Zn-O bond cleavage in Zn(OH)(H2O)2-OIn(OH)2(H2O) (a cluster model for In, Ga, Zn or Sn oxides such as IGZO or ITO) by aqueous H3PO4, explicit solvation by 3 further H2O, 1 mol dm⁻³ etchant, mechanism in which the metal first coordinates the new ligand / LC-ωPBE-D3(BJ)/SMD//B3LYP-D4 (remark: this method missed its lab check; includes the metal's uptake of water; the metal may hold too few waters; forms with a further bridge, which can be much lower, were left out) / Gibbs energy of the reactant complex relative to the separated reactants (25 °C) -50.0 kJ/mol / Gibbs energy of the first transition state relative to the separated reactants (Zn-O forms, 25 °C) -37.6 kJ/mol / Gibbs energy of the intermediate relative to the separated reactants (with the bond whole and a new group other than water on the metal, 25 °C) -74.9 kJ/mol / Gibbs energy of the second transition state relative to the separated reactants (Zn-O breaks, 25 °C) -47.2 kJ/mol / Gibbs energy of the product complex relative to the separated reactants (25 °C) -59.2 kJ/mol
aqueous cleavage of the Si-Si bond of SiH2(OH)-SiH2CH3 (a cluster model of carbon-doped silicon) by water, adduct-free direct route in pure H₂O, 3 explicit waters in addition to the reactants / ωB97M-V/C-PCM//B3LYP-D4 (remark: this method missed its lab check) / Gibbs energy of the reactant complex relative to the separated reactants (25 °C) 16.0 kJ/mol / Gibbs energy of the transition state relative to the separated reactants (Si-O forms, Si-Si breaks and 4 H transfers, 25 °C) 137.4 kJ/mol / Gibbs energy of the product complex relative to the separated reactants (25 °C) -89.6 kJ/mol
aqueous oxidation of the Ge-Si bond of GeH2-Si on an edge of a ten-atom cage cut from silicon and capped with H, as on a (100) face, with Si elsewhere (a cluster model of SiGe) by HO2⁻, 3 additional explicit water molecules, 1 M etchant, stepwise oxidation / ωB97M-V/SMD//B3LYP-D4 (remark: this method missed its lab check) / Gibbs energy of the reactant complex relative to the separated reactants (25 °C) 26.2 kJ/mol / Gibbs energy of the first transition state relative to the separated reactants (Si-O forms, 25 °C) 35.5 kJ/mol / Gibbs energy of the intermediate relative to the separated reactants (with the bond whole, 25 °C) 9.4 kJ/mol / Gibbs energy of the second transition state relative to the separated reactants (Ge-O forms, Ge-Si breaks and O-O breaks, 25 °C) 56.4 kJ/mol / Gibbs energy of the product complex relative to the separated reactants (25 °C) -385.1 kJ/mol
Sc-O bond breaking by OH⁻(aq) in Sc2O3 modeled as a ScF2(H2O)-OSc(OH)2(H2O) cluster, 3 more waters included explicitly, 1 mol dm⁻³ etchant, proceeds by hydrolysis / r2SCAN-D4/SMD//B3LYP-D4 (remark: this method missed its lab check; includes the metal's uptake of water; the metal may hold too few waters; forms with a further bridge, which can be much lower, were left out) / Gibbs energy of the reactant complex relative to the separated reactants (25 °C) -106.3 kJ/mol / Gibbs energy of the transition state relative to the separated reactants (Sc-O breaks, 25 °C) -60.5 kJ/mol / Gibbs energy of the product complex relative to the separated reactants (25 °C) -69.6 kJ/mol
the aqueous cleavage of the Si-Si bond of Si(SiH3)(CH3)(OH)-SiH3 (a cluster model of silicon with carbon) by F⁻, 3 further explicit waters, etchant at 1 mol/L, associative path / r2SCAN-D4/SMD//B3LYP-D4 (remark: this method missed its lab check) / Gibbs energy of the reactant complex relative to the separated reactants (25 °C) 17.2 kJ/mol / Gibbs energy of the first transition state relative to the separated reactants (Si-F forms, 25 °C) 55.3 kJ/mol / Gibbs energy of the first intermediate relative to the separated reactants (adduct, 25 °C) 50.6 kJ/mol / Gibbs energy of the second transition state relative to the separated reactants (Si-Si breaks, 25 °C) 64.9 kJ/mol / Gibbs energy of the second intermediate relative to the separated reactants (with the bond broken and a new group on the center, 25 °C) 39.7 kJ/mol / Gibbs energy of the third transition state relative to the separated reactants (H transfer, 25 °C) 34.7 kJ/mol
aqueous oxidation of the Si-Si bond of Si(SiH3)(SnH3)(OH)-SiH3 (a cluster model of SiGeSn) by peracetic acid, 3 additional explicit water molecules, 1 M etchant, stepwise oxidation / ωB97M-V/C-PCM//B3LYP-D4 (remark: this method missed its lab check) / Gibbs energy of the reactant complex relative to the separated reactants (25 °C) 31.9 kJ/mol / Gibbs energy of the first transition state relative to the separated reactants (Si-O forms and 2 H transfers, 25 °C) 76.1 kJ/mol / Gibbs energy of the intermediate relative to the separated reactants (adduct, 25 °C) 69.0 kJ/mol / Gibbs energy of the second transition state relative to the separated reactants (Si-O forms, Si-Si breaks, O-O breaks and 2 H transfers, 25 °C) 93.8 kJ/mol / Gibbs energy of the product complex relative to the separated reactants (25 °C) -500.6 kJ/mol
the aqueous cleavage of the Si-Ge bond of SiH(GeH3)F-GeH3 (a cluster model of SiGe) by HF, 3 further explicit waters, etchant at 1 mol/L, associative path / PBE0-D3(BJ)/SMD//B3LYP-D4 (remark: this method missed its lab check) / Gibbs energy of the reactant complex relative to the separated reactants (25 °C) 29.9 kJ/mol / Gibbs energy of the first transition state relative to the separated reactants (Si-F forms and H transfer, 25 °C) 31.2 kJ/mol / Gibbs energy of the first intermediate relative to the separated reactants (adduct, 25 °C) 27.5 kJ/mol / Gibbs energy of the second transition state relative to the separated reactants (Si-Ge breaks, 25 °C) 75.9 kJ/mol / Gibbs energy of the second intermediate relative to the separated reactants (with the bond broken and a new group on the center, 25 °C) 63.6 kJ/mol / Gibbs energy of the third transition state relative to the separated reactants (H transfer, 25 °C) 87.8 kJ/mol
aqueous cleavage of the Si-P bond of SiH2(OH)-PH2 (a cluster model of phosphorus-doped silicon) by HF2⁻, explicit solvation by 3 further H2O, 1 mol dm⁻³ etchant, by an associative mechanism / PBE0-D3(BJ)/SMD//B3LYP-D4 (remark: this method missed its lab check) / Gibbs energy of the reactant complex relative to the separated reactants (25 °C) 17.4 kJ/mol / Gibbs energy of the intermediate relative to the separated reactants (adduct, 25 °C) 33.2 kJ/mol / Gibbs energy of the second transition state relative to the separated reactants (Si-P breaks and H transfer, 25 °C) 35.7 kJ/mol / Gibbs energy of the product complex relative to the separated reactants (25 °C) -60.0 kJ/mol
the aqueous cleavage of the Ge-H bond of Ge(SiH3)2F-H (a cluster model of SiGe) by OH⁻, 3 further explicit waters, etchant at 1 mol/L, associative path / PBE0-D3(BJ)/SMD//B3LYP-D4 (remark: this method missed its lab check) / Gibbs energy of the reactant complex relative to the separated reactants (25 °C) 32.5 kJ/mol / Gibbs energy of the intermediate relative to the separated reactants (adduct, 25 °C) -2.0 kJ/mol / Gibbs energy of the second transition state relative to the separated reactants (Ge-H breaks and 2 H transfers, 25 °C) 86.4 kJ/mol / Gibbs energy of the product complex relative to the separated reactants (25 °C) -6.4 kJ/mol
aqueous cleavage of the B-O bond of [B(OH)2F-OSiH3]⁻ (a cluster model of borosilicate glass) by water, 3 further explicit waters, in pure water, dissociative path / ωB97M-V/C-PCM//B3LYP-D4 (remark: this method missed its lab check) / Gibbs energy of the reactant complex relative to the separated reactants (25 °C) -0.7 kJ/mol / Gibbs energy of the first transition state relative to the separated reactants (B-O breaks, 25 °C) 54.7 kJ/mol / Gibbs energy of the intermediate relative to the separated reactants (with the bond broken and nothing in its place, 25 °C) 31.0 kJ/mol / Gibbs energy of the second transition state relative to the separated reactants (B-O forms, 25 °C) 53.0 kJ/mol / Gibbs energy of the product complex relative to the separated reactants (25 °C) 14.8 kJ/mol
the aqueous cleavage of the Ge-O bond of Ge(OH)2F-OSiH3 (a cluster model of SiGe's oxide) by water, 3 further explicit waters, in pure water, associative path / PBE0-D3(BJ)/SMD//B3LYP-D4 (remark: this method missed its lab check) / Gibbs energy of the reactant complex relative to the separated reactants (25 °C) 6.3 kJ/mol / Gibbs energy of the first transition state relative to the separated reactants (Ge-O forms, 25 °C) 19.0 kJ/mol / Gibbs energy of the first intermediate relative to the separated reactants (adduct, 25 °C) -0.2 kJ/mol / Gibbs energy of the second intermediate relative to the separated reactants (adduct, 25 °C) 13.7 kJ/mol / Gibbs energy of the third intermediate relative to the separated reactants (adduct, 25 °C) 17.1 kJ/mol / Gibbs energy of the fourth transition state relative to the separated reactants (Ge-O breaks, 25 °C) 25.1 kJ/mol
aqueous cleavage of the Si-C bond of SiF-CH2 at a corner of the cage Si4(CH2)6, whose other corners bear H (a cluster model of SiC) by HF, explicit solvation by 3 further H2O, 1 mol dm⁻³ etchant, by an associative mechanism / LC-ωPBE-D3(BJ)/SMD//B3LYP-D4 (remark: this method missed its lab check) / Gibbs energy of the reactant complex relative to the separated reactants (25 °C) 29.9 kJ/mol / Gibbs energy of the intermediate relative to the separated reactants (adduct, 25 °C) 133.8 kJ/mol / Gibbs energy of the second transition state relative to the separated reactants (Si-C breaks and 2 H transfers, 25 °C) 185.7 kJ/mol / Gibbs energy of the product complex relative to the separated reactants (25 °C) -50.5 kJ/mol
Si–O bond cleavage in SiH(OSiH3)2–OSiH3 (hydrogen silsesquioxane cluster model) by F⁻ in aqueous solution, explicit solvation by 3 further H2O, 1 mol dm⁻³ etchant, by an associative mechanism / ωB97M-V/SMD//B3LYP-D4 (remark: this method missed its lab check) / Gibbs energy of the reactant complex relative to the separated reactants (25 °C) 40.6 kJ/mol / Gibbs energy of the intermediate relative to the separated reactants (adduct, 25 °C) 28.4 kJ/mol / Gibbs energy of the second transition state relative to the separated reactants (Si-O breaks, 25 °C) 67.3 kJ/mol / Gibbs energy of the product complex relative to the separated reactants (25 °C) 36.2 kJ/mol
neutral hydrolysis of the B–O bond of the borosilicate glass model cluster BF2–OSi(OH)3 in water, associative pathway in pure water, 3 extra explicit H2O / ωB97M-V/SMD//B3LYP-D4 (remark: this method missed its lab check) / Gibbs energy of the reactant complex relative to the separated reactants (25 °C) 7.2 kJ/mol / Gibbs energy of the first intermediate relative to the separated reactants (adduct, 25 °C) -36.8 kJ/mol / Gibbs energy of the second transition state relative to the separated reactants (3 H transfers, 25 °C) -12.9 kJ/mol / Gibbs energy of the second intermediate relative to the separated reactants (adduct, 25 °C) -13.6 kJ/mol / Gibbs energy of the third transition state relative to the separated reactants (B-O breaks, 25 °C) 6.6 kJ/mol / Gibbs energy of the product complex relative to the separated reactants (25 °C) -21.9 kJ/mol
the aqueous cleavage of the Si-Si bond of SiHF2-SiH3 (a cluster model of silicon) by F⁻, 3 further explicit waters, etchant at 1 mol/L, associative path / LC-ωPBE-D3(BJ)/SMD//B3LYP-D4 (remark: this method missed its lab check) / Gibbs energy of the reactant complex relative to the separated reactants (25 °C) 34.3 kJ/mol / Gibbs energy of the first transition state relative to the separated reactants (Si-F forms, 25 °C) 32.9 kJ/mol / Gibbs energy of the first intermediate relative to the separated reactants (adduct, 25 °C) -7.3 kJ/mol / Gibbs energy of the second transition state relative to the separated reactants (Si-O forms, 25 °C) 27.8 kJ/mol / Gibbs energy of the second intermediate relative to the separated reactants (adduct, 25 °C) 24.8 kJ/mol / Gibbs energy of the third transition state relative to the separated reactants (Si-Si breaks, 25 °C) 76.2 kJ/mol
the aqueous cleavage of the Si-Sb bond of SiH2(OH)-SbH2 (a cluster model of antimony-doped silicon) by water, 3 further explicit waters, in pure water, direct path with no adduct / r2SCAN-D4/SMD//B3LYP-D4 (remark: this method missed its lab check) / Gibbs energy of the reactant complex relative to the separated reactants (25 °C) 11.6 kJ/mol / Gibbs energy of the first transition state relative to the separated reactants (Si-O forms, Si-Sb breaks and H transfer, 25 °C) 55.7 kJ/mol / Gibbs energy of the intermediate relative to the separated reactants (with the bond broken and a new group on the center, 25 °C) 32.8 kJ/mol / Gibbs energy of the second transition state relative to the separated reactants (H transfer, 25 °C) 28.2 kJ/mol / Gibbs energy of the product complex relative to the separated reactants (25 °C) -58.5 kJ/mol
Ge–Sn bond cleavage in GeF3-SnH3 (a cluster model of GeSn) by HF in aqueous solution, explicit solvation by 3 further H2O, 1 mol dm⁻³ etchant, by an associative mechanism / LC-ωPBE-D3(BJ)/SMD//B3LYP-D4 (remark: this method missed its lab check) / Gibbs energy of the reactant complex relative to the separated reactants (25 °C) 33.7 kJ/mol / Gibbs energy of the first intermediate relative to the separated reactants (adduct, 25 °C) 36.1 kJ/mol / Gibbs energy of the second transition state relative to the separated reactants (Ge-F forms and H transfer, 25 °C) 77.2 kJ/mol / Gibbs energy of the second intermediate relative to the separated reactants (adduct, 25 °C) 57.5 kJ/mol / Gibbs energy of the third transition state relative to the separated reactants (Ge-Sn breaks, 25 °C) 201.2 kJ/mol / Gibbs energy of the third intermediate relative to the separated reactants (with the bond broken and a new group on the center, 25 °C) 190.2 kJ/mol
OH⁻-induced rupture of the Ge–H bond of GeH3-H in aqueous media, explicit solvation by 3 further H2O, 1 mol dm⁻³ etchant, by an associative mechanism / ωB97M-V/C-PCM//B3LYP-D4 (remark: this method missed its lab check) / Gibbs energy of the reactant complex relative to the separated reactants (25 °C) 38.6 kJ/mol / Gibbs energy of the first intermediate relative to the separated reactants (adduct, 25 °C) 113.3 kJ/mol / Gibbs energy of the second intermediate relative to the separated reactants (with the bond broken and a new group on the center, 25 °C) 110.5 kJ/mol / Gibbs energy of the third transition state relative to the separated reactants (H transfer, 25 °C) 104.9 kJ/mol / Gibbs energy of the product complex relative to the separated reactants (25 °C) 13.6 kJ/mol
Ga–O bond cleavage in GaF2(H2O)-OGa(OH)2(H2O) (a cluster model of Ga2O3) by HF in aqueous solution, explicit solvation by 3 further H2O, 1 mol dm⁻³ etchant, mechanism in which the metal first coordinates the new ligand / ωB97M-V/C-PCM//B3LYP-D4 (remark: this method missed its lab check; includes the metal's uptake of water; the metal may hold too few waters; forms with a further bridge, which can be much lower, were left out) / Gibbs energy of the reactant complex relative to the separated reactants (25 °C) -10.6 kJ/mol / Gibbs energy of the first transition state relative to the separated reactants (Ga-F forms and H transfer, 25 °C) -13.9 kJ/mol / Gibbs energy of the intermediate relative to the separated reactants (with the bond whole and a new group other than water on the metal, 25 °C) -26.0 kJ/mol / Gibbs energy of the second transition state relative to the separated reactants (Ga-O breaks, 25 °C) -15.8 kJ/mol / Gibbs energy of the product complex relative to the separated reactants (25 °C) -26.3 kJ/mol
aqueous cleavage of the Si-H bond of Si(OSiH3)2(SiH3)-H (a cluster model of silicon's native oxide) by F⁻, explicit solvation by 3 further H2O, 1 mol dm⁻³ etchant, by an associative mechanism / DLPNO-CCSD(T)/CBS//B3LYP-D4 plus ωB97M-V/SMD solvation (remark: this method missed its lab check) / Gibbs energy of the reactant complex relative to the separated reactants (25 °C) 29.1 kJ/mol / Gibbs energy of the intermediate relative to the separated reactants (adduct, 25 °C) 27.7 kJ/mol / Gibbs energy of the second transition state relative to the separated reactants (Si-H breaks and H transfer, 25 °C) 83.2 kJ/mol / Gibbs energy of the product complex relative to the separated reactants (25 °C) -58.8 kJ/mol
aqueous cleavage of the Si-N bond of Si(NH2)3-NH2 (a cluster model of silicon nitride) by water (helped by acetic acid), explicit solvation by 3 further H2O, 1 mol dm⁻³ etchant, by an associative mechanism / r2SCAN-D4/SMD//B3LYP-D4 (remark: this method missed its lab check) / Gibbs energy of the reactant complex relative to the separated reactants (25 °C) -10.4 kJ/mol / Gibbs energy of the first transition state relative to the separated reactants (Si-O forms, 25 °C) 13.6 kJ/mol / Gibbs energy of the first intermediate relative to the separated reactants (adduct, 25 °C) -19.9 kJ/mol / Gibbs energy of the second intermediate relative to the separated reactants (adduct, 25 °C) -23.8 kJ/mol / Gibbs energy of the third intermediate relative to the separated reactants (adduct, 25 °C) -28.6 kJ/mol / Gibbs energy of the third transition state relative to the separated reactants (H transfer, 25 °C) -24.5 kJ/mol
the aqueous oxidation of the Si-H bond of Si(SiH3)3-H (a cluster model of silicon) by ClO⁻, 3 further explicit waters, etchant at 1 mol/L, multistep oxidation / DLPNO-CCSD(T)/CBS//B3LYP-D4 plus ωB97M-V/SMD solvation (remark: this method missed its lab check) / Gibbs energy of the reactant complex relative to the separated reactants (25 °C) 40.5 kJ/mol / Gibbs energy of the first transition state relative to the separated reactants (Si-O forms, 25 °C) 64.3 kJ/mol / Gibbs energy of the intermediate relative to the separated reactants (adduct, 25 °C) 60.3 kJ/mol / Gibbs energy of the second transition state relative to the separated reactants (H-O forms, Si-H breaks and O-Cl breaks, 25 °C) 92.5 kJ/mol / Gibbs energy of the product complex relative to the separated reactants (25 °C) -357.6 kJ/mol
NH3-mediated hydrolytic cleavage of the Si–Si bond of the silicon model cluster Si(SiH3)(OH)2-SiH3 in water, explicit solvation by 3 further H2O, 1 mol dm⁻³ etchant, by an associative mechanism / ωB97M-V/SMD//B3LYP-D4 (remark: this method missed its lab check) / Gibbs energy of the reactant complex relative to the separated reactants (25 °C) 15.7 kJ/mol / Gibbs energy of the first transition state relative to the separated reactants (Si-O forms and H transfer, 25 °C) 51.8 kJ/mol / Gibbs energy of the intermediate relative to the separated reactants (adduct, 25 °C) 42.5 kJ/mol / Gibbs energy of the product complex relative to the separated reactants (25 °C) -88.7 kJ/mol
the aqueous cleavage of the Si-N bond of Si(CH3)(NH2)2-NHSiH3 (a cluster model of SiCN) by H3PO4, 3 further explicit waters, etchant at 1 mol/L, associative path / ωB97M-V/SMD//B3LYP-D4 (remark: this method missed its lab check) / Gibbs energy of the reactant complex relative to the separated reactants (25 °C) -13.9 kJ/mol / Gibbs energy of the first transition state relative to the separated reactants (Si-O forms, 25 °C) 8.2 kJ/mol / Gibbs energy of the first intermediate relative to the separated reactants (adduct, 25 °C) -31.3 kJ/mol / Gibbs energy of the second transition state relative to the separated reactants (2 H transfers, 25 °C) -20.3 kJ/mol / Gibbs energy of the second intermediate relative to the separated reactants (adduct, 25 °C) -63.1 kJ/mol / Gibbs energy of the third transition state relative to the separated reactants (2 H transfers, 25 °C) -0.5 kJ/mol